Calculated properties

compound; case; method; remark; stable charge across the gap of orthorhombic Hf0.5Zr0.5O2 [e]
O vacancy with added F near the interface of orthorhombic Hf0.5Zr0.5O2(100) on amorphous SiO2; in orthorhombic Hf0.5Zr0.5O2, 0.7 Å from interface 1; DFT-r2SCAN; "one site in one model; shallow levels aren't counted"; 1